- a single Mo adatom on bare Si(100), with buckled dimers (p(2×2)): r2SCAN+rVV10 (remark: probably depends on the cell's size) distance to the nearest Si atom (at the easiest hop's saddle) 2.47 Å, height above the clean surface's outermost atom (at the easiest hop's saddle) 1.31 Å, Bader charge (at the easiest hop's saddle) 0.37 e, magnitude of its Hirshfeld spin moment (at the easiest hop's saddle) 3.70 μB